First-principles data

ordered ZnS0.25Se0.75 (Pmm2, no. 25) | PBEsol | cell volume per atom: 22 Å^3/atom